[r²SCAN+rVV10] AgAlS2 (silver aluminum sulfide) (R3m): hole effective mass in the heaviest direction = 1.23 m_0, VB1–VB2 splitting at the VBM = 0.95 eV, minimum vertical separation between the two lowest conduction bands near the CBM = 1.59 eV, minimum splitting between the top two valence bands near the VBM = 0.00 eV
[a calculation of effective masses (r²SCAN on HSE06's structure, without spin-orbit coupling)] SrTiN2 (strontium titanium nitride) (P4/nmm): hole effective mass in the heaviest direction = 3.70 m_0, VB1–VB2 splitting at the VBM = 0.00 eV, minimum interband spacing to the next-higher band over near-edge electron states = 1.56 eV, minimum splitting between the top two valence bands near the VBM = 0.00 eV
[DFT-r2SCAN] Mg2B2O5 (P-1) (remark: or more): hole effective mass in the heaviest direction = 50 m_0
[DFT-r2SCAN] MgZnO2 (I41/amd) (remark: or more): hole effective mass in the heaviest direction = 50 m_0
[DFT-r2SCAN] Na3Ge3AsP2 (R3m): hole effective mass in the heaviest direction = 2.29 m_0, VB1–VB2 splitting at the VBM = 1.13 eV, valence-band complexity factor = 21.3
[DFT-r2SCAN] NaMgP (sodium magnesium phosphide) (Pnma): hole effective mass in the heaviest direction = 1.70 m_0, VB1–VB2 splitting at the VBM = 0.15 eV, minimum interband spacing to the next-higher band over near-edge electron states = 0.32 eV, minimum splitting between the top two valence bands near the VBM = 0.00 eV, splitting between the spin-up and spin-down conduction band minima = 0.00 eV, depth of the highest opposite-spin valence state below the valence band maximum = 0.00 eV
[r²SCAN+rVV10] Tl2HfCl6 (thallium hafnium chloride) (Fm-3m): hole effective mass in the heaviest direction = 1.52 m_0, VB1–VB2 splitting at the VBM = 0.02 eV, minimum interband spacing to the next-higher band over near-edge electron states = 0.00 eV, minimum splitting between the top two valence bands near the VBM = 0.00 eV, larger of the average electron and hole effective masses = 2.13 m_0, ⟨m*⟩(heavier carrier)/⟨m*⟩(lighter carrier) = 1.40
[DFT-r2SCAN] PbSb2O6-type CaSb2O6 (P-31m): hole effective mass in the heaviest direction = 8.62 m_0, VB1–VB2 splitting at the VBM = 0.50 eV, minimum vertical separation between the two lowest conduction bands near the CBM = 2.92 eV, minimum splitting between the top two valence bands near the VBM = 0.13 eV
[r²SCAN+rVV10] epsilon-InSe: hole effective mass in the heaviest direction = 1.64 m_0, VB1–VB2 splitting at the VBM = 1.22 eV, minimum interband spacing to the next-higher band over near-edge electron states = 1.04 eV, minimum splitting between the top two valence bands near the VBM = 1.05 eV, splitting between the spin-up and spin-down conduction band minima = 0.00 eV, depth of the highest opposite-spin valence state below the valence band maximum = 0.00 eV; vs measured: InSe (γ, R3m): hole mass 0.17 m_e (along c, photoluminescence)
[r²SCAN+rVV10] NaBeAs (P63/mmc): hole effective mass in the heaviest direction = 6.384 m_0, VB1–VB2 splitting at the VBM = 0.00 eV, larger of the average electron and hole effective masses = 0.55 m_0, electron–hole directional contrast = 10.1
[DFT-r2SCAN] NaTlSe (P4/nmm): hole effective mass in the heaviest direction = 1.27 m_0, hole DOS mass = 6.05 m_0, VB1–VB2 splitting at the VBM = 0.35 eV, minimum splitting between the top two valence bands near the VBM = 0.00 eV
[DFT-r2SCAN] Ba9HfSn8O27 (barium hafnium tin oxide) (R-3): hole effective mass in the heaviest direction = 2.11 m_0, VB1–VB2 splitting at the VBM = 0.00 eV, minimum interband spacing to the next-higher band over near-edge electron states = 3.12 eV, minimum splitting between the top two valence bands near the VBM = 0.00 eV, splitting between the spin-up and spin-down conduction band minima = 0.00 eV, depth of the highest opposite-spin valence state below the valence band maximum = 0.00 eV
[r²SCAN+rVV10] Sr2GaNbO6 (strontium gallium niobium oxide) (I4/mmm): hole effective mass in the heaviest direction = 3.14 m_0, VB1–VB2 splitting at the VBM = 0.00 eV, minimum interband spacing to the next-higher band over near-edge electron states = 0.00 eV, minimum splitting between the top two valence bands near the VBM = 0.00 eV, splitting between the spin-up and spin-down conduction band minima = 0.00 eV, depth of the highest opposite-spin valence state below the valence band maximum = 0.00 eV
[r²SCAN+rVV10] CdScCsPo3 (Cmcm): hole effective mass in the heaviest direction = 2.33 m_0, VB1–VB2 splitting at the VBM = 0.12 eV, minimum interband spacing to the next-higher band over near-edge electron states = 0.00 eV, minimum splitting between the top two valence bands near the VBM = 0.07 eV
[DFT-r2SCAN] Mn2Ba2OSe2F2 (I4/mmm) (remark: or more): hole effective mass in the heaviest direction = 50 m_0
[DFT-r2SCAN] LiBa2CuAs2 (lithium barium copper arsenide) (Pmma): hole effective mass in the heaviest direction = 0.94 m_0, hole DOS mass = 0.58 m_0, VB1–VB2 splitting at the VBM = 0.00 eV, minimum splitting between the top two valence bands near the VBM = 0.00 eV, electron–hole directional contrast = 2.5, larger of the average electron and hole effective masses = 0.46 m_0